First-principles data

Q: What does r2SCAN+U give for CrVO4-type VPO4 (Cmcm)?
A: The ∂Eg/∂p is -6.5 meV/GPa, the computed band gap volume deformation potential is 0.71 eV, the computed hydrostatic deformation potential of the lowest direct gap (dE/d ln V) is 0.85 eV, the volume scaling exponent of the magnetic moment is 0.17 and the bulk modulus is 109 GPa.

Task: estimate the r2SCAN result for InAlSn (F-43m).
Answer: ε″ (interband, 0.5 eV) 384, ε″ (interband, 0.75 eV) 123, ε″ (interband, 1 eV) 58, ε″ (interband, 1.25 eV) 34, ε″ (interband, 1.5 eV) 28 and ε″ (interband, 2 eV) 11

Task: estimate the r2SCAN shifted to the HSE06 gap with spin–orbit coupling result for monoclinic Ra2HgO2I2 (C2/m, #12).
Answer: RI (long-wavelength limit) 2.03, electronic contribution to the dielectric constant 4.13, index of refraction n for 589 nm light 2.09, long-wavelength birefringence 0.083, Δn(589 nm) 0.090 and Abbe no. 24

Q: What does r2SCAN give for monoclinic Pd8AgAs2 (C2/m, #12)?
A: The computed band gap Eg is 0.00 eV.

Q: What does r2SCAN give for tetragonal MgRhSn4 (I4/mcm, #140)?
A: The average Bader volume of Mg is 6.6 Å3, the average Bader volume of Rh is 21.7 Å3 and the average Bader volume of Sn is 26.4 Å3.

Task: estimate the r2SCAN result for tetragonal RaSi2P2 (P4_2mc, #105).
Answer: computed band gap Eg 1.16 eV

Q: What does GW (G₀W₀@r2SCAN) give for monoclinic Ag2In2SiS6 (Cc, #9)?
A: The computed minimum direct band gap is 2.33 eV, the Z_VBM is 0.76, the renormalisation factor Z at the conduction-band minimum is 0.80, the computed band gap including spin-orbit coupling is 2.33 eV and the computed direct gap Eg,dir with spin-orbit coupling included is 2.33 eV.
In the lab, Ag2In2SiS6 (Cc) shows an optical gap of 2.06 eV (single crystal, 200 K) and an optical gap of 2.0 eV (single crystal, 300 K, at fixed absorption level 300 cm-1, optical transmission).

Q: What does r2SCAN give for orthorhombic Sc5RhPt2 (Pbam, #55)?
A: The Sc 3d orbital occupancy per atom is 1.8, the centroid of the occupied Sc 3d PDOS (EF = 0) is -2.12 eV, the Rh 4d orbital occupancy per atom is 8.5, the centroid of the occupied Rh 4d PDOS (EF = 0) is -2.92 eV, the Pt 5d orbital occupancy per atom is 9.0 and the centroid of the occupied Pt 5d PDOS (EF = 0) is -3.71 eV.

Task: estimate the r2SCAN result for Ta3Co20B6 (Fm-3m).
Answer: DOS at the Fermi level (SOC included) 0.65 per eV per atom and SOC-corrected cohesive energy 5.48 eV atom⁻¹

Task: estimate the r2SCAN result for hexagonal Y8MnIn3 (P6_3mc, #186).
Answer: formation energy -0.38 eV atom⁻¹

Q: What does r2SCAN give for cubic Sc6Cu16Al7 (Fm-3m, #225)?
A: The orbital-resolved DOS at EF for Sc 3d (eV⁻¹ per Sc atom) is 0.78, the orbital-resolved DOS at EF for Cu 3d (eV⁻¹ per Cu atom) is 0.10 and the orbital-resolved DOS at EF for Al 3p (eV⁻¹ per Al atom) is 0.45.

Task: estimate the r2SCAN result for PdPt3Ag2 (P-3m1).
Answer: formation energy -0.06 eV atom⁻¹